Calculated properties

| Crystal | Space group | Theory | Volume per atom [Å3/atom] |
|---|---|---|---|
| nickel hydride | F-43m, #216 | r2SCAN | 6.8 |